Task: estimate the hybrid DFT (HSE06) result for MgBi2O4 (C2/m).
Answer: formation energy per atom -1.54 eV per atom

Task: estimate the PET-OMat-S (machine-learned potential) result for MgY2Ni (P4/mmm).
Answer: formation energy per atom -0.25 eV per atom

Task: estimate the DFT (r2SCAN) result for W substituting for V in Nb2V3Al (R-3m) (1 in 12).
Answer: average DOS within approximately ±0.4 eV of the Fermi level 0.993 states/eV per atom

Task: estimate the DFT (LDA) result for Cd3SSeTe (Cc) (remark: doubtful: it includes the strain energy of another functional's geometry).
Answer: formation energy per atom -0.49 eV per atom

Task: estimate the r2SCAN-L result for the (110) surface of Mg2Si3O8 (C2/m) (9.4 Å film) (remark: doubtful: it includes the strain energy of another functional's geometry).
Answer: surface energy 1.30 J/m²

Task: estimate the DFT (PBEsol) result for Pd substituting for Ni in Ir3Ni (P4/mmm) (1 in 8).
Answer: energy of substitution 0.49 eV

Q: What does MACE-MPA-0 (machine-learned potential) give for IrRh3Co4Al8 (P4/mmm)?
A: The formation energy per atom is -0.81 eV per atom.

Q: What does HSE12 give for SrPdCuGe2 (100) (I-4m2) (4.3 Å film) (remark: doubtful: it includes the strain energy of another functional's geometry)?
A: The surface energy is 0.91 J/m².

Q: What does HSEsol give for Bi2Se3 (0001) (R-3c) (9.7 Å film) (remark: doubtful: it includes the strain energy of another functional's geometry)?
A: The surface energy is 0.35 J/m².

Q: What does DFT (r2SCAN) give for YScAu2Ga2 (11-20) (P-3m1) (8.8 Å film)?
A: The average DOS within approximately ±0.2 eV of the Fermi level is 0.492 states/eV per atom.

Task: estimate the r2SCAN+rVV10 result for neutral copper at an interstitial site (Cu_i) in Pb4SSe3 (Pmm2) (32-atom cell).
Answer: maximum host-atom displacement Δr_max 0.297 Å

Task: estimate the DFT (r2SCAN) result for a neutral manganese vacancy (VMn) in TiMnO4 (P2/c) (24-atom cell) (remark: not the ground state).
Answer: average outward displacement of the defect's nearest neighbors 0.158 Å and maximum host-atom displacement Δr_max 0.244 Å

Q: What does DFT (LDA) give for a gallium-on-indium substitution (GaIn) in AuInSn (F-43m) (1 in 8) (remark: doubtful: it includes the strain energy of another functional's geometry)?
A: The energy of substitution is 0.14 eV.

Task: estimate the DFT (PBEsol) result for a gallium-on-aluminum substitution (GaAl) in Sc3AlO (Pm-3m) (1 in 8).
Answer: energy of substitution -0.39 eV

Q: What does vdW-DF-cx give for CoCuAl (P2_1/m) (remark: doubtful: it includes the strain energy of another functional's geometry)?
A: The formation energy per atom is -0.12 eV per atom.

Task: estimate the DFT (PBEsol) result for Pd substituting for Li (site 1 of 3) in beta-Li3TaO4 (C2/c) (1 in 12).
Answer: cell spin magnetic moment 1 μ_B and maximum site-projected spin moment 0.658 μ_B